Si–Si bond rupture on H₂O attack in aqueous medium (silicon represented by the cluster SiH(SiH3)2–SiH3), no further explicit waters, etchant at 1 mol/L, direct path with no adduct; ωB97M-V/SMD//B3LYP-D4 (remark: this method missed its lab check); gas-phase electronic contribution to ΔG‡ at 25 °C 175.0 kJ/mol; continuum solvation contribution to ΔG‡ at 25 °C -24.4 kJ/mol; zero-point correction to the Gibbs free energy barrier at 25 °C 4.1 kJ/mol; thermal enthalpy term in the activation free energy at 25 °C -2.8 kJ/mol; ΔG‡ − ΔH‡ at 25 °C (entropic term, −TΔS‡) 28.5 kJ/mol
rutile SnO2 (P42/mnm), Ir on Sn's site, charge +2, spin 1/2, about D2h symmetry, nucleus: Ir with 6 O at 1.87 to 1.95 Å, part of the defect and with the most spin; PBEsol on HSE06 geometries (remark: transition-metal guests' couplings missed their lab check; the orbital term is left out, and may be large; the isotropic part lacks core polarization); anisotropic ¹⁹³Ir hyperfine constant b (A∥ = a + 2b) -17.7 MHz
vacancy-compensated Gd-doped ZrO2 in the antipolar Pbca structure, 12.5% Gd on cation sites, 3.12% V_O on O sites, clamped to the polar phase's (001) plane at -2% biaxial strain, in its own lowest orientation, one quasi-random Zr28Gd4O62 cell; DFT-LDA (remark: not checked against measurements); relative phase energy with the monoclinic film taken as zero -33.8 meV per formula unit
quartz-type germanium(IV) oxide, substitutional N impurity at the O site next to a substitutional N impurity at the O site, in its lowest form at each charge; r2SCAN meta-GGA (remark: the pair may not be bound; not checked against measurements); relaxation volume ΔV_rel of the -2 charge state, Fermi energy at the valence band edge 4.0 Å^3; relaxation volume in charge state -2 with the Fermi level at the conduction band minimum -9.3 Å^3; gradient of formation energy against tensile biaxial strain, (001) plane, charge -2, p-type limit (E_F at VBM) -34 meV/%; formation energy change per unit tensile strain under [100] uniaxial stress, q = -2, E_F at the valence band maximum -12 meV/%
periodic stack of TiO2 and ZrO2 (100) layers sharing one rutile lattice, 7 and 1 cation planes in turn, stress-free, space group P2, the ideal rutile cell's axes; PBEsol on r²SCAN+rVV10 geometries (remark: not checked against measurements; the rutile cell can't hold a distortion that may lower it); average oxygen Born charge along a -3.12 e; mean Born effective charge Z*_bb of O -3.13 e; avg. O Born effective charge (BEC, cc component) -3.73 e
hydrogen-terminated 4H-SiC(000-1) with one C-H bond per top-layer C atom, etch step (*Si)3CH + H(g) → (*Si)2CH2 + *Si• (H• breaking the C-Si back bond, from the C side), 0.98 nm² cell; HSE06-D3(BJ)//r²SCAN+rVV10 (remark: this method missed its lab check on barriers; a lower path may exist; on the hexagonally stacked one of this polytype's two terraces; semilocal DFT tends to lower or remove radicals' barriers); barrier height ΔE‡ above the adsorbed pre-reaction complex 1.17 eV; transition state energy E_TS referenced to the free reactants 1.14 eV; ΔE‡_rev 0.69 eV; overall activation energy (maximum energy increase from any state to any subsequent state) 1.17 eV
hydroxylated (-111) face of monoclinic-phase HfO2 bearing 2.3 terminal and 2.3 bridging OH groups per square nanometer, surface O atom (bonded to 3 Hf, and to Si of the adsorbate; 1.0 Å below the adsorbate-free surface's top heavy atom) beside reacted SiBr4 (split into Br3Si (on Hf and O) and Br (on Hf)), coverage 0.76 per nm²; PBEsol ΔSCF on r²SCAN+rVV10 geometries (remark: its lab check passed, but had no case like this; other products may be lower); O 1s BE (vs. E_vac of the adsorbate-free surface, one-point calibration to experiment) 536.19 eV; O 1s core-level shift with respect to the substrate line 0.84 eV
α-cristobalite SiO2(101) with 4.9 single silanols per nm², band of the torsion of OH bonded to Hf (mixed with the bend of OH bonded to Hf and Si; one mode per cell) at the reacting site after the step O-HfCl2(OH)* + H2O → O-HfCl(OH)2* + HCl (earlier: HfCl4 binds at O-H and loses Cl as HCl, then H2O replaces the grafted group's Cl with OH, releasing HCl), 1.6 nm² cell; rev-vdW-DF2 (remark: such values missed their lab check in r2SCAN+rVV10; the product may have lower forms; less sure, as it couples to atoms that were held); harmonic frequency 448 1/cm